Crystal & Symmetry & Theory & Singlet–triplet splitting relative to the singlet energy [%] \\
\hline
As9Cl26Sb & P1 & derived from the Bethe-Salpeter equation (on r²SCAN's bands) and from G0W0 with the Bethe-Salpeter equation (from r²SCAN) & 14 \\